{"compound": "O3 on clean monoclinic HfO2(001)", "system": "molecularly adsorbed at 0.95 per nm²", "method": "ωB97M-V//r²SCAN+rVV10", "remark": "the surface is metastable, as it has a lower form; at best metastable, as a reacted form is lower in r2SCAN+rVV10; a bond of the surface opens", "ΔE_ads (negative means binding) [eV]": -1.94}
{"compound": "SiF3I on the Si-terminated C49-TiSi2(021) surface (a < c < b)", "method": "optB88-vdW//rev-vdW-DF2", "remark": "the same calculation in rev-vdW-DF2 missed its lab check", "binding energy to the surface (negative if bound) [eV]": -0.40, "formation energy ΔEf with respect to gaseous HF, SiH4, HI and H2 [eV]": -5.00}
{"compound": "Ru(cymene)(chd) adsorbed on Ru(0001) precovered with 5.7 NH per nm²", "system": "1.59 nm² cell, chd: 1,3-cyclohexadiene, cymene: p-cymene", "method": "optB88-vdW//rev-vdW-DF2", "remark": "the same calculation in rev-vdW-DF2 missed its lab check on clean surfaces", "binding energy to the surface (negative if bound) [eV]": -1.39}
{"compound": "SiH3CH3 adsorbed on Si-terminated ZrSi2(021) (axes c < a < b)", "method": "optB88-vdW//rev-vdW-DF2", "remark": "the same calculation in rev-vdW-DF2 missed its lab check", "binding energy to the surface (negative if bound) [eV]": -0.50, "formation energy referenced to gas-phase CH4, SiH4 and H2 [eV]": -0.26}
{"compound": "Ir(111) with adsorbed H2O", "method": "rev-vdW-DF2", "remark": "this method missed its lab check", "binding energy to the surface (negative if bound) [eV]": -0.53}
{"compound": "pyridine adsorbed on amorphous SiO2 with 2.1 OSiMe3 and 2.1 OH per nm²", "system": "molecularly adsorbed at 0.69 per nm²", "method": "HSE06-D3//r²SCAN+rVV10", "remark": "not checked against measurements; distant slab atoms move, so it may depend on the cell's size; one small patch, and a learned potential made the glass; the surface is metastable, as it has a lower form", "ΔE_ads (negative means binding) [eV]": -0.82}
{"compound": "Ni(tmeda)Cl2 adsorbed on Al/Ni-terminated NiAl(110) precovered with 12.2 Al per nm²", "system": "1.64 nm² cell, tmeda: tetramethylethylenediamine", "method": "RPBE//rev-vdW-DF2", "remark": "the same calculation in rev-vdW-DF2 missed its lab check on clean surfaces; an adsorbed state may be short-lived; it may split as it lands; may be bound too weakly, as this method favours another spin", "binding energy to the surface (negative if bound) [eV]": -0.72, "shift in adsorption energy vs. the clean surface (positive if weaker) [eV]": -0.64}
{"compound": "C2H2 adsorbed on Rh(111) precovered with 4.0 C per nm²", "system": "1.01 nm² cell", "method": "optB88-vdW//rev-vdW-DF2", "remark": "the same calculation in rev-vdW-DF2 missed its lab check on clean surfaces", "binding energy to the surface (negative if bound) [eV]": -2.40, "shift in adsorption energy vs. the clean surface (positive if weaker) [eV]": 0.32}
{"compound": "ethylenediamine adsorbed on hydroxylated α-Al2O3(0001), with 15.3 bridging OH per nm²", "system": "molecularly adsorbed at 0.73 per nm²", "method": "HSE06-D3//r²SCAN+rVV10", "remark": "not checked against measurements", "ΔE_ads (negative means binding) [eV]": -0.89}
{"compound": "SiO adsorbed on Ni-terminated δ-Ni2Si(100) (axes b < a < c)", "method": "optB88-vdW//rev-vdW-DF2", "remark": "the same calculation in rev-vdW-DF2 missed its lab check", "binding energy to the surface (negative if bound) [eV]": -2.33, "formation energy referenced to gas-phase H2O, SiH4 and H2 [eV]": -1.10}
{"compound": "atomic O adsorbed on bare θ-TaN(0001), ending in Ta", "system": "coverage 1.12 per nm²", "method": "RPBE", "remark": "the same calculation in r2SCAN+rVV10 missed its lab check; the surface is metastable, as it has a lower form", "ΔE_ads (negative means binding) [eV]": -7.94, "energy of adsorption from half an isolated O2 molecule [eV]": -5.04}
{"compound": "Mo(111) with adsorbed Mo(CO)6", "method": "optB88-vdW//rev-vdW-DF2", "remark": "the same calculation in rev-vdW-DF2 missed its lab check", "binding energy to the surface (negative if bound) [eV]": -4.12, "formation energy relative to Mo(s), CH4(g), H2O(g) and H2(g) [eV]": 6.60}
{"compound": "COS adsorbed on a free monolayer of MoS2", "system": "coverage 0.72 per nm², intact", "method": "HSE06-D3//r²SCAN+rVV10", "remark": "not checked against measurements", "ΔE_ads (negative means binding) [eV]": -0.33}
{"compound": "SiH(NMe2)3 adsorbed on Si(111), with one CH3 on each top Si atom", "system": "molecularly adsorbed at 0.87 per nm²", "method": "rev-vdW-DF2//r²SCAN+rVV10", "remark": "not checked against measurements", "ΔE_ads (negative means binding) [eV]": -0.44}
{"compound": "MeCHO adsorbed on diamond(100)-(2×1), with one H on each dimer atom", "system": "molecularly adsorbed at 0.99 per nm²", "method": "r²SCAN+rVV10", "remark": "not checked against measurements", "ΔE_ads (negative means binding) [eV]": -0.26}
{"compound": "adsorbed SiCl4 on a-Si2N2O with coverages of 1.7 nm⁻² NH2, 3.4 nm⁻² OH and 3.4 nm⁻² NH", "system": "molecularly adsorbed at 0.85 per nm²", "method": "HSE06-D3//r²SCAN+rVV10", "remark": "not checked against measurements; one small patch, and a learned potential made the glass; the surface is metastable, as it has a lower form", "ΔE_ads (negative means binding) [eV]": -0.55}
{"compound": "SiClI3 adsorbed on Co/Si-terminated CoSi(100)", "method": "rev-vdW-DF2", "remark": "this method missed its lab check; an adsorbate has partly split", "binding energy to the surface (negative if bound) [eV]": -2.91, "formation energy ΔEf with respect to gaseous HCl, SiH4, HI and H2 [eV]": -5.67}
{"compound": "SiF4 adsorbed on AlN(0001), with NH2 on three in four of the top Al atoms and NH3 on the rest", "system": "coverage 1.00 per nm², intact", "method": "r²SCAN+rVV10", "remark": "not checked against measurements; the slab has an unscreened polarization field", "ΔE_ads (negative means binding) [eV]": -0.35}
{"compound": "N2O adsorbed on H-terminated Ge(100)-(2×1) with one H per dimer atom", "system": "molecularly adsorbed at 0.78 per nm²", "method": "r²SCAN+rVV10", "remark": "not checked against measurements", "ΔE_ads (negative means binding) [eV]": -0.19}
{"compound": "CF4 adsorbed on bare amorphous InGaZnO4", "system": "coverage 0.86 per nm², intact", "method": "RPBE-D3//r²SCAN+rVV10", "remark": "not checked against measurements; one small patch, and a learned potential made the glass", "ΔE_ads (negative means binding) [eV]": -0.22}
{"compound": "benzotriazole adsorbed on Si0.5Ge0.5(100)-(2×1), with one H on each dimer atom", "system": "molecularly adsorbed at 0.82 per nm²", "method": "RPBE-D3//r²SCAN+rVV10", "remark": "not checked against measurements; one random arrangement of the alloy", "ΔE_ads (negative means binding) [eV]": -0.42}
{"compound": "adsorbed SiCl(CH3)3 on the bare (10-10) facet of GaN", "system": "molecularly adsorbed at 1.01 per nm²", "method": "HSE06-D3//r²SCAN+rVV10", "remark": "not checked against measurements; at best metastable, as a reacted form is lower in r2SCAN+rVV10", "ΔE_ads (negative means binding) [eV]": -1.04}
{"compound": "adsorbed GeH4 on β-Si3N4(0001) terminated with 6.0 F plus 6.0 NH per nm²", "system": "molecularly adsorbed at 0.67 per nm²", "method": "RPBE-D3//r²SCAN+rVV10", "remark": "not checked against measurements", "ΔE_ads (negative means binding) [eV]": -0.26}
{"compound": "HCN on Al-terminated Al3Ta(110)", "method": "RPBE//rev-vdW-DF2", "remark": "the same calculation in rev-vdW-DF2 missed its lab check", "binding energy to the surface (negative if bound) [eV]": -0.58, "formation energy referenced to gas-phase CH4, NH3 and H2 [eV]": 2.62}